First-principles data

- CuIr$_{2}$O$_{6}$ (100) surface (P4$_{2}$/mnm, #136), terminated by 3 O over CuIr$_{2}$: r²SCAN work function 6.54 eV
- hcp Os (0001) surface, terminated by Os over Os: r²SCAN work function 5.34 eV [experiment: work function 5.59 eV (single crystal, (0001) face)]
- Ca$_{3}$Ir$_{3}$Zn (001) surface (Cmcm, #63), terminated by a half layer of Zn over Ir: r²SCAN work function 3.78 eV
- eta-Al$_{2}$NNiTi$_{3}$ (110) surface, terminated by Ti$_{2}$NiAl$_{2}$N over Al: r²SCAN work function 3.95 eV
- NZr$_{3}$ (100) surface (Cmme, #67), terminated by NZr3 over NZr3: r²SCAN work function 3.48 eV
- AlNiZr (10-10) surface (P-62m, #189), terminated by Zr over Ni: r²SCAN work function 3.70 eV
- delta-MoN (0001) surface (P6$_{3}$mc, #186), terminated by 3 N over 4 Mo: r²SCAN work function 6.23 eV [experiment: MoN (phase not stated): work function 5.33 eV (capacitor top electrode material)]
- CN$_{3}$Ta$_{4}$ (111) surface (Pm-3m, #221), terminated by CN$_{3}$ over 4 Ta: r²SCAN work function 5.75 eV
- Gd4MgRh (F-43m), (100) surface, ending in 2 Mg over Gd and 4 Gd: r²SCAN work function 3.36 eV
- Cu$_{2}$InY$_{2}$ (110) surface (P4/mbm, #127), terminated by Y over 2 In: r²SCAN work function 3.54 eV
- NiSi$_{3}$Sr (001) surface (I4mm, #107), terminated by Ni over 2 Si: r²SCAN work function 4.65 eV
- MnSiSm (001) surface (P4/nmm, #129), terminated by Sm over Si: r²SCAN work function 2.57 eV
- BaAg5 (P6/mmm), (10-11) surface, ending in Ag over BaAg2: r²SCAN work function 3.29 eV
- CsF$_{6}$Ni$_{2}$ (100) surface (Fd-3m, #227), terminated by CsF$_{2}$ (out of CsF$_{4}$) over F: r²SCAN work function 5.73 eV
- D023 Al$_{3}$Zr (101) surface (I4/mmm, #139), terminated by Al over Al, Al and Zr: r²SCAN work function 4.69 eV [experiment: Al3Zr (phase not stated): work function 3.31 eV (1400 K, approximate)]
- UCr2Al20 (Fd-3m), (100) surface, ending in 2 Al over UAl4: r²SCAN work function 4.04 eV